| formula | space group | functional | ΔH_mix relative to NiCu3 (R-3m) and NiAu3 (R-3m) [meV per atom] |
|---|---|---|---|
| Ni2Cu3Au3 | #10 | DFT (r2SCAN) | -19.38 |